Computed values

Formula & Case & Method & Remark & Result \\
\hline
aqueous-phase reaction CH₂O₂ = CHO₂⁻ + H⁺ & ligand, in any protonation state: formate & ωB97M-V/SMD//B3LYP-D4 with no outer waters and a literature proton hydration energy & this method missed its lab check; the method's mean absolute error on like measurements is 3.0 log units & pKa (25 °C) 4.5; ΔrG° at 25 °C 25.6 kJ/mol \\
the aqueous equilibrium C6H9N3O2 ⇌ C6H8N3O2⁻ + H⁺ & ligand, in any protonation state: L-histidinate & ωB97M-V/C-PCM//B3LYP-D4 with no outer waters and a literature proton hydration energy & the same calculation in ωB97M-V/SMD missed its lab check & pKa (25 °C) 10.7 \\
aqueous equilibrium C2H5O7P2³⁻ ⇌ C2H4O7P2⁴⁻ + H⁺ & ligand, in any protonation state: 1-hydroxyethane-1,1-diphosphonate & ωB97M-V/SMD//B3LYP-D4 with no outer waters and a literature proton hydration energy & this method missed its lab check; the method's mean absolute error on like measurements is 3.0 log units & pKa (25 °C) 18.7; ΔrG° at 25 °C 106.8 kJ/mol \\
reaction [TeOF₂(OH)₃]⁻(aq) ⇌ [TeO₂F₂(OH)₂]²⁻(aq) + H⁺(aq) & - & r2SCAN-D4/SMD//B3LYP-D4 with 12 explicit outer waters & the same calculation in ωB97M-V/SMD missed its lab check; the method's mean absolute error on like measurements is 2.6 log units & pKa (25 °C) 3.2 \\